amorphous oxide with a metal composition of In:Ga:Zn = 5:1:6, In atom (bonded to 5 O and 1 H; to 6 O without the defect; 2.25 Å from the defect) at an O vacancy holding one H (charge +1; as H on metal; the missing O was bonded to 4 In; nearest metals In at 1.9 Å, In at 2.3 Å, In at 2.3 Å, In at 2.4 Å and In at 3.8 Å); HSE06 on r²SCAN geometries (remark: such values missed their lab check, which had only other elements; a learned potential made the glass); ¹¹⁵In C_Q: -371 MHz
rhombohedral YOF in R-3m, Zr on Y's site; r²SCAN with HSE06 band edges (remark: a further charge may be stable; this method missed its lab check); highest stable charge q: 1 e